DFT results

Sr at the Si position in 4H-CSi (No. 186) (on the 2a site with 4 C neighbours at a mean 1.88 Å) was studied in DFT-r2SCAN (remark: the spin is unsure), where its unpaired electrons (charge +2) equals 4, its unpaired electrons (charge +1) equals 3, its unpaired electrons (charge 0) equals 2, its unpaired electrons (charge -1) equals 1, its unpaired electrons (charge -2) equals 0.0 and its local moment on the Sr atom (charge +2, in its PAW sphere) equals 0.49 μB.

Interstitial Ti in α-Si3N4 (P31c) was studied in DFT-r2SCAN (remark: the spin is unsure; a lower state may be missing), where its unpaired electrons (charge +3) equals 1, its unpaired electrons (charge +2) equals 2, its unpaired electrons (charge +1) equals 3, its unpaired electrons (charge 0) equals 0.0, its unpaired electrons (charge -2) equals 0.0 and its unpaired electrons (charge -3) equals 1.

A Cu interstitial defect in ordered Ge0.25Si0.75 (No. 115) (an ordered alloy) was studied in DFT-r2SCAN (remark: the spin is unsure; a lower state may be missing), where its unpaired electrons (charge +1) equals 0.0, its unpaired electrons (charge 0) equals 1 and its local moment on the Cu atom (charge 0, in its PAW sphere) equals 0.10 μB.

A Ni interstitial defect in beta-Ga2O3 (No. 12) was studied in DFT-r2SCAN (remark: a lower state may be missing), where its unpaired electrons (charge +4) equals 0.0, its unpaired electrons (charge +3) equals 3, its unpaired electrons (charge +2) equals 2, its unpaired electrons (charge +1) equals 1, its unpaired electrons (charge 0) equals 0.0 and its local moment on the Ni atom (charge +3, in its PAW sphere) equals 1.86 μB.

Mo at the Cu position in cuprite Cu2O was studied in DFT-r2SCAN (remark: the spin is unsure), where its unpaired electrons (charge +1) equals 2, its unpaired electrons (charge 0) equals 1, its unpaired electrons (charge -1) equals 0.0, its local moment on the Mo atom (charge +1, in its PAW sphere) equals 1.34 μB and its local moment on the Mo atom (charge 0, in its PAW sphere) equals 0.68 μB.

Substitutional Fe in cubic diamond (C) was studied in DFT-r2SCAN, where its unpaired electrons (charge +1) equals 1, its unpaired electrons (charge 0) equals 0.0, its unpaired electrons (charge -1) equals 1, its local moment on the Fe atom (charge +1, in its PAW sphere) equals 1.03 μB and its local moment on the Fe atom (charge -1, in its PAW sphere) equals 0.62 μB.

Co at the Ga position in GaN was studied in DFT-r2SCAN, where its unpaired electrons (charge +2) equals 0.0, its unpaired electrons (charge 0) equals 4, its unpaired electrons (charge -1) equals 3, its local moment on the Co atom (charge 0, in its PAW sphere) equals 2.84 μB and its local moment on the Co atom (charge -1, in its PAW sphere) equals 2.48 μB.

B on Hf's site in HfO2 (P42/nmc) was studied in DFT-r2SCAN, where its unpaired electrons (charge +3) equals 0.0, its unpaired electrons (charge +2) equals 1, its unpaired electrons (charge +1) equals 0.0 and its unpaired electrons (charge -1) equals 0.0.

Within DFT-r2SCAN, Mo at the Li position in rhombohedral LiNbO3 (No. 161) (remark: the spin is unsure) is found to have a unpaired electrons (charge +5) of 0.0, a unpaired electrons (charge +4) of 1, a unpaired electrons (charge +3) of 2, a unpaired electrons (charge +2) of 3, a unpaired electrons (charge +1) of 2 and a unpaired electrons (charge -1) of 0.0.

Within DFT-r2SCAN, a W interstitial defect in baddeleyite (O2Zr) (remark: the spin is unsure; a lower state may be missing) is found to have a unpaired electrons (charge +6) of 0.0, a unpaired electrons (charge +5) of 1, a unpaired electrons (charge +4) of 0.0, a unpaired electrons (charge +3) of 1, a unpaired electrons (charge +2) of 0.0 and a unpaired electrons (charge +1) of 1.

Within r²SCAN+rVV10, Ce on B's site in h-BN (P63/mmc) (remark: the spin is unsure) is found to have a unpaired electrons (charge +1) of 0.0, a unpaired electrons (charge 0) of 1, a unpaired electrons (charge -1) of 2, a local moment on the Ce atom (charge 0, in its PAW sphere) of 0.92 μB and a local moment on the Ce atom (charge -1, in its PAW sphere) of 1.14 μB.